When one Ar atom in amorphous SiO2 of ordinary density, built by bond switching (at one cell's lowest site, centred 3.22 Å from the nearest atom of the undisturbed glass, closest contact Ar to O 3.24 Å, at rest) is calculated with r²SCAN+rVV10 (remark: the glass is a bond-switching model), the harmonic wavenumber of the guest with the glass held still (highest mode) is 90 cm-1, the harmonic wavenumber of the guest with the glass held still (2nd highest mode) is 40 cm-1 and the harmonic wavenumber of the guest with the glass held still (3rd highest mode) is 30 cm-1.
When a surface W atom (bonded to 14 W; 2.2 Å below the surface's top heavy atom; one of 16 alike) of clean W(110) is calculated with r²SCAN ΔSCF on r²SCAN+rVV10 geometries (remark: its lab check passed, but had no case like this), the core-level W 4f7/2 binding energy (from the Fermi level, calibrated to one measured line) is 31.40 eV, the core-level W 4f7/2 binding-energy shift (relative to the substrate's own line) is 0.00 eV, the initial-state part of the W 4f7/2 shift (relative to the substrate's own line) is -0.04 eV and the final-state (screening) part of the W 4f7/2 shift (relative to the substrate's own line) is 0.04 eV.
When the reaction S(surface) + HCl(g) + 1/2 H2(g) → Cl(surface) + H2S(g) on Cl-substituted monolayer MoS₂ with 1.4 S atoms per nm² replaced (surface unit cell of 1.40 nm²) is calculated with rev-vdW-DF2//r²SCAN+rVV10 (remark: not checked against measurements), the mean reaction energy (from zero up to this coverage) is 1.82 eV.
When nitrogen adatom on the clean GaN (101̄0) surface (adsorbate density 1.01 nm^-2) is calculated with r²SCAN+rVV10 (remark: at best metastable, as a reacted form is lower in r2SCAN+rVV10; a bond of the surface opens), the net Bader charge on the adsorbate is -0.89 e, the vacuum level shift on adsorption is 0.25 eV and the magnitude of the adsorbate's Hirshfeld spin moment is 0.29 μB.
When the reaction Co(acac)2* → Co(acac)* + acac* on Co(0001) (acac: acetylacetonate) is calculated with harmonic transition-state theory on optB88-vdW//rev-vdW-DF2 (remark: the same calculation in rev-vdW-DF2 missed its lab check on barriers; it probably has a faster way to split; only an estimate, as no saddle converged), the log10 of the forward rate constant in s⁻¹ (200 °C) is -1.8, the log10 of the forward rate constant in s⁻¹ (300 °C) is 0.7, the log10 of the forward rate constant in s⁻¹ (400 °C) is 2.4, the log10 of the backward rate constant in s⁻¹ (300 °C, per site at unit coverages) is 1.9 and the log10 of the reaction probability per collision from the gas (300 °C) is 0.0.
We ran LDA on chromium-doped HfO₂, monoclinic P21/c polymorph, 6.25% cation-site substitution, 1.56% of O sites vacant as compensation (zero stress, one Hf₃₀Cr₂O₆₃ special quasirandom structure (SQS)) (remark: not checked against measurements) and found that its mean optical permittivity is 5.07.
When O vacancy with added F near the amorphous Al₂O₃/amorphous InGaZn₄O₇ interface (6.4 Å from interface 1 on the amorphous InGaZn₄O₇ side) is calculated with HISS (remark: one site in one model; a lower structure may be missing; not checked against measurements), the passivation reaction energy (negative if exothermic) exchanging atoms with F2 molecules (Fermi level at mid-gap of amorphous InGaZn4O7) is -3.83 eV and the passivation reaction energy (negative if exothermic) from HF, releasing 1/2 H2 (Fermi level at mid-gap of amorphous InGaZn4O7) is -0.79 eV.
When wurtzite AlN with Ge on 6.25% of the cation sites and compensating vacancies on 2.08% of the cation sites (stress-free, one quasi-random Al44Ge3N48 cell, uniform polarization reversal through the layered hexagonal structure) is calculated with r2SCAN (remark: the same calculation in r2SCAN+rVV10 missed its lab check; real films switch at far lower fields), the intrinsic coercive field from the path's steepest slope (forward) is 31.9 MV/cm and the intrinsic coercive field from the path's steepest slope (backward) is 31.7 MV/cm.
When an F atom (bonded to Mo; F-Mo 1.85 Å) of intact adsorbed MoF6 on clean (110)-oriented NiAl surface (1.08 nm⁻² coverage) is calculated with PBEsol ΔSCF on r²SCAN+rVV10 geometries (remark: its lab check passed, but had no case like this; partly dissociated, with a bond stretched by over 18%), the core-level F 1s binding energy (from the Fermi level, calibrated to one measured line) is 683.99 eV.
We ran rev-vdW-DF2 on the reaction CH3CH* → CH3C* + H* on Mo/Si-terminated tetragonal MoSi2(110) (remark: this method missed its lab check) and found that its activation barrier from the adsorbed reactant is 0.13 eV.
When a Cl atom (in Cl4Mo; bonded to Mo, and to Mo of the surface) of reacted MoCl5 (split into Cl4Mo (on Mo and O) and Cl (on Mo)) on p(2×1)-O/Mo(110) (0.5 ML, threefold hollow) (0.89 nm⁻² coverage) is calculated with r²SCAN ΔSCF on r²SCAN+rVV10 geometries (remark: its lab check passed, but had no case like this; other products may be lower), the core-level Cl 2p3/2 binding energy (from the Fermi level, calibrated to one measured line) is 198.61 eV.
When the gas-phase dissociation Mo(PhEt)(CO)3 → Mo(PhEt)(CO)2 + CO (PhEt: ethylbenzene) is calculated with r²SCAN-D4//ωB97X-D3(BJ) (remark: not checked against measurements), the bond dissociation energy at 0 K is 2.49 eV.